tetragonal Cr$_2$Nb$_2$C$_3$ in I4/mmm, no. 139
functional: PET-OMat-S (machine-learned potential)
ΔH$_f$: -0.1 eV atom⁻¹